Calculations on one Ar atom in porous low-k organosilicate glass (SiCOH) with two methyl groups per three Si atoms (simulated as Si₂₇C₁₈O₄₅H₅₄) (at one cell's lowest site, centred 2.95 Å from the nearest atom of the undisturbed glass, closest contact Ar to H 2.99 Å) with r2SCAN+rVV10 (remark: not checked against measurements; the glass is a bond-switching model) yield a solution energy E_sol (gas-phase reference, negative = bound) of -0.18 eV and a ZPE term in the dissolution energy of 0.01 eV.